Simulation summary

compound, symmetry, system, method, result
tungsten chromium nitride (WCrN2), "I4mm, no. 107", -, SevenNet-l3i5 (machine-learned potential), enthalpy of formation -0.1 eV per atom
ScAu2 intermetallic, "I4/mmm, no. 139", "(100) face, 8.8 Å thick film", DFT-r2SCAN, E_vac − EF 3.9 eV